First-principles data

zinc-blende cadmium selenide by an independent-particle absorption spectrum (r2SCAN, shifted to HSE06's gap) => absorption onset (α = 1 μm⁻¹) 1.54 eV, IPA birefringence Δn(0) in the static limit 0.000, variation of the optical absorption onset with polarisation 0.00 eV, long-wavelength refractive index (IPA) 2.48, ε_∞ (IPA) 6.15, theoretical maximum solar cell efficiency for a film 50 nm thick 12.6 %; vs experiment: CdSe (P63mc): size of the birefringence = 0.0195 (single crystal, at 2600 nm), refractive index = 2.6 (300 K, near the band gap, on its long-wavelength side), electronic permittivity = 6
CaPd2O4 in I41/a by r2SCAN => calculated density 6.19 g/cm^3, formation energy ΔE_cp relative to the most competing phases 89 meV per atom, E_coh per atom 4.40 eV atom⁻¹, DOS at the Fermi level 0.52 per eV per atom